DFT results

At the harmonic transition-state theory on RPBE//rev-vdW-DF2 level, the reaction HI* → H* + I* on Ni/Si-terminated NiSi(111) precovered with 6.0 I per nm² (1.16 nm² cell) (remark: the surface itself rearranges; the layer rearranges into a higher form than its reference, and a lower one may exist) shows a log10 of the backward rate constant in site⁻¹ s⁻¹ at 300 °C and unit coverages of 5.5.

According to harmonic transition-state theory on r2SCAN+rVV10//rev-vdW-DF2, the loss of one N atom from adsorbed N<sub>2</sub>O to the Mo(110) surface, leaving NO* and N*, at a C<sub>6</sub>H<sub>6</sub> precoverage of 1.7 per nm² (lateral cell area: 1.75 nm²) (remark: the same calculation in rev-vdW-DF2 missed its lab check on clean surfaces' barriers; the barrier may be too high, as the path starts above the reactants' lowest state; the layer rearranges into a higher form than its reference, and a lower one may exist; a lower path, on which other bonds change too, may exist) has a log10 of the backward rate constant in site⁻¹ s⁻¹ at 300 °C and unit coverages of -15.1 and a log10 of the reactive sticking probability at 300 °C, assuming no blocking by the layer of 0.0.

According to harmonic transition-state theory on optB88-vdW//rev-vdW-DF2, the reaction Si2H6* + Cl* → SiH3SiH2* + HCl* on Ru(0001) precovered with 5.9 Cl per nm² (1.02 nm² cell) (remark: the same calculation in rev-vdW-DF2 missed its lab check on clean surfaces' barriers; an adsorbate has partly split; the barrier may be too high, as the path starts above the reactants' lowest state; a lower path, on which other bonds change too, may exist; the barrier may be too low, as DFT didn't follow the whole path) has a log10 of the backward rate constant in site⁻¹ s⁻¹ at 300 °C and unit coverages of 0.6.